DFT results

hexagonal WMoSe$_4$ (space group P-6m2, No. 187), uniaxially strained by -0.75% along [0001] | DFT (LDA) | cell volume per atom: 19.3 Å³/atom
tetragonal FePtNi$_6$ (space group P4/mmm, No. 123) | DFT (PBEsol) | cell volume per atom: 11.1 Å³/atom